With DFT-r2SCAN, we obtain for Nd<sub>3</sub>ON<sub>2</sub> (Immm) (remark: 4f levels left out) a calculated E<sub>gap</sub> of 0.0 eV.
Calculations on VRuP (F-43m) with DFT-HSE06 yield a calculated E<sub>gap</sub> of 1.1 eV.
Calculations on Be7C2N2 (P-4m2) with DFT-HSE06 yield a calculated E<sub>gap</sub> of 2.8 eV.
Calculations on CdAu<sub>2</sub>SiS<sub>4</sub> (I-42d) with r2SCANh yield a calculated E<sub>gap</sub> of 3.5 eV.
With DFT-r2SCAN, we obtain for Ba3HfTi2O9 (P-3m1) a calculated E<sub>gap</sub> of 2.6 eV.
Calculations on Ti<sub>9</sub>Sn<sub>4</sub>O<sub>26</sub> (P4<sub>2</sub>/mnm) with B3LYP yield a calculated E<sub>gap</sub> of 3.7 eV.
With DD-r2SCANH with spin-orbit coupling, we obtain for Cu2AuNbTe4 (P-42m) a calculated E<sub>gap</sub> of 1.2 eV.
With DFT-HSE06, we obtain for barium iodide (BaI<sub>2</sub>) (Pa-3) a calculated E<sub>gap</sub> of 4.9 eV.
With DFT-HSE06, we obtain for Ba<sub>2</sub>AgBi (Cmcm) a calculated E<sub>gap</sub> of 0.0 eV.
With DD-RSH-CAM with spin-orbit coupling, we obtain for KSrP (P4/nmm) a calculated E<sub>gap</sub> of 2.3 eV.
Calculations on Ca<sub>7</sub>(CN<sub>2</sub>)<sub>3</sub>F<sub>8</sub> (R-3m) with r2SCANh yield a calculated E<sub>gap</sub> of 5.2 eV.
Calculations on InGa3Al4I16 (P2) with HSEsol yield a calculated E<sub>gap</sub> of 3.5 eV.